Within r²SCAN, an O atom (bonded to 1 Ga and 2 Zn; 1.74 Å from the defect) at interstitial H (charge +1; as a hydroxyl; nearest metals Zn at 2.5 Å, In at 2.6 Å, Zn at 2.6 Å, Ga at 2.7 Å and Zn at 2.9 Å) in amorphous InGaZnO4 of low density (5.53 g/cm³) (remark: not checked against measurements; a learned potential made the glass; the structure isn't a minimum in HSE06; includes a lasting rearrangement of the glass; without the cell's charged background, about 0.2 eV higher per unit of positive charge; with the core hole its sign may differ) is found to have an O 1s binding energy shift in the initial-state approximation, relative to the O mean in the pristine film of 0.14 eV and an initial-state ΔBE(O 1s) vs. the same atom without the defect of 0.53 eV.